DFT results

Nd3AgSiSe7 (space group #173); r²SCAN+rVV10; electron DOS effective mass 1.3 m_e; effective density of states in the conduction band at 300 K 3.7e+19 cm^-3; spacing of the two lowest CBs 0.49 eV; effective mass of a hole (m*h) 1.0 m_e; density of states effective mass of holes 1.8 m_e; 300 K effective density of valence-band states NV 6e+19 cm^-3
LuFeTeO6 (space group #163); r²SCAN+U; electron DOS effective mass 18 m_e; effective density of states in the conduction band at 300 K 1.9e+21 cm^-3; energy distance to the next-lowest conduction band with the same spin orientation 0.00 eV; effective mass of a hole (m*h) 9.9 m_e; density of states effective mass of holes 16 m_e; 300 K effective density of valence-band states NV 1.5e+21 cm^-3
yttrium iron garnet (Y3Fe5O12); r²SCAN+U; electron DOS effective mass 0.71 m_e; effective density of states in the conduction band at 300 K 1.5e+19 cm^-3; energy distance to the next-lowest conduction band with the same spin orientation 0.57 eV; spin splitting between the conduction band edges 0.60 eV; effective mass of a hole (m*h) 1.7 m_e; density of states effective mass of holes 2.0 m_e
K2ZrS4 (space group #61); r²SCAN+rVV10; electron DOS effective mass 9.9 m_e; effective density of states in the conduction band at 300 K 7.9e+20 cm^-3; spacing of the two lowest CBs 0.00 eV; effective mass of a hole (m*h) 2.0 m_e; density of states effective mass of holes 4.0 m_e; 300 K effective density of valence-band states NV 2e+20 cm^-3
Fr2YCuBr6 (space group #225); r²SCAN+rVV10; electron DOS effective mass 0.96 m_e; effective density of states in the conduction band at 300 K 2.4e+19 cm^-3; spacing of the two lowest CBs 0.06 eV; effective mass of a hole (m*h) 2.0 m_e; density of states effective mass of holes 12 m_e; 300 K effective density of valence-band states NV 9.8e+20 cm^-3
TlSn2Br5 (space group #140); r²SCAN+rVV10; electron DOS effective mass 1.2 m_e; effective density of states in the conduction band at 300 K 3.4e+19 cm^-3; spacing of the two lowest CBs 0.45 eV; effective mass of a hole (m*h) 1.6 m_e; density of states effective mass of holes 5.4 m_e; 300 K effective density of valence-band states NV 3.2e+20 cm^-3
BiPO4 (space group #11); r2SCAN meta-GGA; electron DOS effective mass 0.97 m_e; effective density of states in the conduction band at 300 K 2.4e+19 cm^-3; spacing of the two lowest CBs 0.45 eV; effective mass of a hole (m*h) 0.89 m_e; density of states effective mass of holes 1.7 m_e; 300 K effective density of valence-band states NV 5.5e+19 cm^-3
BaCuScSe3 (space group #63); r2SCAN meta-GGA; electron DOS effective mass 0.80 m_e; effective density of states in the conduction band at 300 K 1.8e+19 cm^-3; spacing of the two lowest CBs 0.25 eV; effective mass of a hole (m*h) 0.63 m_e; density of states effective mass of holes 0.72 m_e; 300 K effective density of valence-band states NV 1.5e+19 cm^-3
CsScP2S7 (space group #5); r²SCAN+rVV10; electron DOS effective mass 1.7 m_e; effective density of states in the conduction band at 300 K 5.6e+19 cm^-3; spacing of the two lowest CBs 0.40 eV; effective mass of a hole (m*h) 2.4 m_e; density of states effective mass of holes 2.7 m_e; 300 K effective density of valence-band states NV 1.1e+20 cm^-3
RbLiSrCl4 (space group #11); r²SCAN+rVV10; electron DOS effective mass 0.45 m_e; effective density of states in the conduction band at 300 K 7.5e+18 cm^-3; spacing of the two lowest CBs 0.87 eV; effective mass of a hole (m*h) 1.6 m_e; density of states effective mass of holes 4.0 m_e; 300 K effective density of valence-band states NV 2e+20 cm^-3
InVO4 (space group Cmcm); r2SCAN meta-GGA; electron DOS effective mass 4.6 m_e; effective density of states in the conduction band at 300 K 2.5e+20 cm^-3; spacing of the two lowest CBs 0.10 eV; effective mass of a hole (m*h) 1.9 m_e; density of states effective mass of holes 1.9 m_e; 300 K effective density of valence-band states NV 6.8e+19 cm^-3
K2UBr2Cl4 (space group C2/m); r²SCAN+U; electron DOS effective mass 16 m_e; effective density of states in the conduction band at 300 K 1.6e+21 cm^-3; energy distance to the next-lowest conduction band with the same spin orientation 0.37 eV; spin splitting between the conduction band edges 0.99 eV; effective mass of a hole (m*h) 23 m_e; density of states effective mass of holes 7.4 m_e
Ca3Ga2N4 (space group #12); r2SCAN meta-GGA; electron DOS effective mass 0.32 m_e; effective density of states in the conduction band at 300 K 4.6e+18 cm^-3; spacing of the two lowest CBs 1.88 eV; effective mass of a hole (m*h) 1.0 m_e; density of states effective mass of holes 2.7 m_e; 300 K effective density of valence-band states NV 1.1e+20 cm^-3
Bi6MoO12 (space group R-3); r2SCAN meta-GGA; electron DOS effective mass 2.5 m_e; effective density of states in the conduction band at 300 K 9.9e+19 cm^-3; spacing of the two lowest CBs 0.14 eV; effective mass of a hole (m*h) 1.2 m_e; density of states effective mass of holes 2.3 m_e; 300 K effective density of valence-band states NV 8.8e+19 cm^-3
CaMnAs2O7 (space group #14); r²SCAN+U; electron DOS effective mass 0.47 m_e; effective density of states in the conduction band at 300 K 8.2e+18 cm^-3; energy distance to the next-lowest conduction band with the same spin orientation 0.78 eV; density of states effective mass of holes 23 m_e; 300 K effective density of valence-band states NV 2.8e+21 cm^-3; VB1–VB2 splitting in the spin channel of the VBM 0.00 eV
CrZrO4 (space group #1); r²SCAN+U; electron DOS effective mass 7.6 m_e; effective density of states in the conduction band at 300 K 5.3e+20 cm^-3; energy distance to the next-lowest conduction band with the same spin orientation 0.01 eV; spin splitting between the conduction band edges 1.58 eV; effective mass of a hole (m*h) 8.8 m_e; density of states effective mass of holes 5.3 m_e